| formula | space group | system | method | remark | workfunction [eV] |
|---|---|---|---|---|---|
| Y4SiSe3 | I4/mmm | (100) surface, 8.6 Å film | r2SCAN+SOC | - | 2.82 |
| AgCu$_{2}$Y$_{3}$ (110) surface | No. 123 | 7.4 Å film | PBEsol | - | 3.28 |
| CsReCl6 | - | (11-20) film, about 14 Å thick (on the ordered crystal's own axes), with F for the outermost Cl | r²SCAN | - | 6.28 |
| AlGePt$_{4}$Sc$_{2}$ (010) surface | No. 38 | 8.8 Å film | v2-sregTM | - | 4.11 |
| Ta2Ni3Zn | P63/mmc | (10-10) surface, 8.4 Å film | HSE06 | - | 4.31 |
| Ge$_{6}$MoZr$_{2}$ (001) surface | No. 21 | 20.6 Å film | PBEsol | - | 3.58 |
| NScTi (100) surface | No. 62 | 8.0 Å film | r²SCAN | doubtful: the cells may differ in a second way, such as a distortion that only some of them made, so their differences needn't come from the stated change | 3.21 |
| CaLa$_{2}$P | - | film, in (11-20) orientation,, about 8 Å thick (on the ordered crystal's own axes), with Mg for the outermost Ca | r²SCAN | - | 2.75 |